chromium selenide bromide in #12, parallel spin configuration by rVV10 → cell parameter a 13.54 Å, lattice constant b 3.658 Å, lattice parameter c 6.478 Å, mass per unit volume 4.927 g/cm^3, mean nearest-neighbor separation 2.547 Å
AgAl3Bi2Se2 in #115, pressurized to 1 GPa by HSE06 → cell parameter a 4.263 Å, lattice parameter c 12.24 Å, mass per unit volume 5.708 g/cm^3, mean nearest-neighbor separation 2.580 Å, shortest center-to-vertex distance in the Al coordination polyhedron 2.484 Å, longest Al bond length in the first coordination shell 2.686 Å
SrCa3MgIn3 in #160, R3m chemical order, 50% hetero-pairs by r²SCAN → cell parameter a 5.529 Å, lattice parameter c 27.21 Å, mass per unit volume 3.987 g/cm^3, mean nearest-neighbor separation 3.320 Å
Ag5Al6 in #71, pressurized to 4.5 GPa by PBEsol → cell parameter a 4.212 Å, lattice constant b 6.720 Å, lattice parameter c 12.49 Å, mass per unit volume 6.589 g/cm^3, mean nearest-neighbor separation 2.647 Å, shortest center-to-vertex distance in the Al coordination polyhedron 2.619 Å
ordered InAlAs0.5P2.5 in #119 by PBEsol → cell parameter a 4.157 Å, lattice parameter c 25.95 Å, mass per unit volume 3.802 g/cm^3, mean nearest-neighbor separation 2.419 Å
Fe3Pt2PdNi6 in Pmm2 by PBEsol → cell parameter a 3.614 Å, lattice constant b 3.649 Å, lattice parameter c 10.82 Å, mass per unit volume 11.82 g/cm^3, mean nearest-neighbor separation 2.517 Å
3R-tungsten disulfide, uniaxial strain ∥ [1-100]: +1% by HSE06+D3 → cell parameter a 3.167 Å, lattice parameter c 18.90 Å, mass per unit volume 7.572 g/cm^3, mean nearest-neighbor separation 2.391 Å, shortest center-to-vertex distance in the S coordination polyhedron 2.391 Å, longest S bond length in the first coordination shell 2.400 Å [observed: unstrained WS2 (3R, R3m): a = 3.162, c = 18.35 Å, density 7.73 g/cm³]
CsCd4Bi3 in P4/mmm by r²SCAN → cell parameter a 4.846 Å, lattice parameter c 11.69 Å, mass per unit volume 7.316 g/cm^3, mean nearest-neighbor separation 3.120 Å, shortest center-to-vertex distance in the Cd coordination polyhedron 2.965 Å, longest Cd bond length in the first coordination shell 3.860 Å